First-principles data

AlIn₂N₄Y (#156) (+2.25% (0001) biaxial strain, out-of-plane dimension fixed) was studied in HSE06@PBE, where its calculated smallest direct gap equals 1.430 eV.